Computed values

formula; space group; case; theory; E_form [eV atom⁻¹]; measured
KTaMoO6; Cmm2, orthorhombic; -; r2SCAN meta-GGA; -2.52; -
Th2SiC; R-3m, rhombohedral; -; r2SCAN meta-GGA; -0.46; -
KTaO2; P-6m2, hexagonal; -; r²SCAN+rVV10; -2.37; -
YOs2Si2; I4/mmm; -; r²SCAN+rVV10; -0.77; -
Li2Sr3SnSb4; I-42d, tetragonal; -; r2SCAN meta-GGA; -0.78; -
Li2AgBiSe3; Cc, monoclinic; -; r²SCAN+rVV10; -0.74; -
RbTlH2S2; I4/m, tetragonal; -; HSE06 hybrid DFT; -0.55; -
Sr2YTaO6; P21/c, monoclinic; -; r2SCAN meta-GGA; -3.47; -
C9H; C2/m; -; r2SCAN meta-GGA; 0.05; -
Cu3O4; Pm-3n, cubic; -; r²SCAN+rVV10; -0.56; -
NiPtBe2; Fm-3m, cubic; -; r2SCAN meta-GGA; -0.65; -
NaSeO2F; Cc; -; r2SCAN meta-GGA; -1.56; -
Li3IrAl4; R3m; -; r2SCAN meta-GGA; -0.47; -
Ca3IrC4; Immm, orthorhombic; -; r2SCAN meta-GGA; -0.14; -
SnOF2; Imma; -; rev-vdW-DF2; -2.14; -
Y2Pd3Ge4; Cmcm, orthorhombic; spin-restricted; r2SCAN meta-GGA; -0.78; -
LiMg2Hg2Al; Pmma, orthorhombic; -; r2SCAN meta-GGA; -0.19; -
ErIrSn; P-62m, hexagonal; -; r2SCAN meta-GGA; -0.94; -
Ta5O11; P-4m2, tetragonal; -; r²SCAN+rVV10; -2.93; -
Rb2CaBiI; P4/nmm, tetragonal; -; rev-vdW-DF2; -1.04; -
Ba2SbTe2F3; Aem2; -; rev-vdW-DF2; -2.51; -
Al2UO6; P42/mnm; -; r2SCAN meta-GGA; -3.22; -
CaY2Sb2Te3; I4/mmm, tetragonal; -; r2SCAN meta-GGA; -1.35; -
Li2Rh3Bi3; P63/mcm, hexagonal; -; DFT (PBE); -0.26; -
Hg3Cd3Sb4Se12; R3, rhombohedral; -; r2SCAN meta-GGA; -0.40; -
Zr7Zn; Fmm2, orthorhombic; -; DFT (PBEsol); -0.04; -
Bi2CdS3Cl2; C2/m; -; r2SCAN meta-GGA; -0.74; -
Ba2AsCl; R-3m, rhombohedral; -; r²SCAN+rVV10; -2.01; -
Fe2VSi; Fm-3m, cubic; -; r2SCAN meta-GGA; -0.36; -
LiIrAs2; Pnnm, orthorhombic; -; r2SCAN meta-GGA; -0.53; -
K2PdH4; I4/mmm, tetragonal; -; r2SCAN meta-GGA; -0.36; -
Cs2O2; Immm; -; HSE06 hybrid DFT; -0.97; formation enthalpy -497.87 kJ/mol (298.15 K)